First-principles data

When Mg<sub>2</sub>O<sub>3</sub>Zn (Cmc2<sub>1</sub>) (T = 600 K) is calculated with DFT (r2SCAN), the median free path (heat carriers) is 44 nm, the median speed (heat carriers) is 3.5 km/s and the median lifetime (heat carriers) is 11 ps.
When spinel Cr<sub>2</sub>O<sub>4</sub>Zn (T = 600 K) is calculated with r2SCAN+U, the median free path (heat carriers) is 91 nm, the median speed (heat carriers) is 3.7 km/s and the median lifetime (heat carriers) is 21 ps.
We ran DFT (r2SCAN) on Na<sub>5</sub>O<sub>6</sub>Os (C2/m) (T = 300 K) and found that its median free path (heat carriers) is 9.1 nm, its median speed (heat carriers) is 2.6 km/s and its median lifetime (heat carriers) is 3.8 ps.
We ran r2SCAN+U on B<sub>2</sub>GeMnO<sub>6</sub> (R-3) (T = 300 K) and found that its median free path (heat carriers) is 44 nm, its median speed (heat carriers) is 4.3 km/s and its median lifetime (heat carriers) is 8.9 ps.
When ZnNiAlO4 (C2/c) (at 300 K) is calculated with r2SCAN+U, the median free path (heat carriers) is 130 nm, the median speed (heat carriers) is 4.2 km/s and the median lifetime (heat carriers) is 24 ps.
When As<sub>4</sub>BeGe<sub>2</sub>Zn (I-4) (T = 600 K) is calculated with DFT (r2SCAN), the median free path (heat carriers) is 140 nm, the median speed (heat carriers) is 2.6 km/s and the median lifetime (heat carriers) is 44 ps.
We ran r2SCAN+U on MnO<sub>9</sub>Sr<sub>3</sub>Ti<sub>2</sub> (P-3m1) (T = 600 K) and found that its median free path (heat carriers) is 1.7 nm, its median speed (heat carriers) is 3.9 km/s and its median lifetime (heat carriers) is 0.45 ps.
We ran r2SCAN+rVV10 on PbZrO3 (R-3) (at 300 K) and found that its median free path (heat carriers) is 41 nm, its median speed (heat carriers) is 2.1 km/s and its median lifetime (heat carriers) is 16 ps.
We ran DFT (r2SCAN) on monoclinic BaCO<sub>3</sub> (T = 300 K) and found that its median free path (heat carriers) is 12 nm, its median speed (heat carriers) is 2.3 km/s and its median lifetime (heat carriers) is 4.5 ps.
When Li<sub>3</sub>PS<sub>4</sub> (Pmn2<sub>1</sub>) (T = 600 K) is calculated with DFT (r2SCAN), the median free path (heat carriers) is 22 nm, the median speed (heat carriers) is 2.5 km/s and the median lifetime (heat carriers) is 7.7 ps.
We ran DFT (r2SCAN) on orthorhombic SbZn (Pbca) (T = 300 K) and found that its median free path (heat carriers) is 110 nm, its median speed (heat carriers) is 2.0 km/s and its median lifetime (heat carriers) is 39 ps.
When Ca2LaRuO6 (Pc) (at 300 K) is calculated with DFT (r2SCAN), the median free path (heat carriers) is 29 nm, the median speed (heat carriers) is 3.2 km/s and the median lifetime (heat carriers) is 7.4 ps.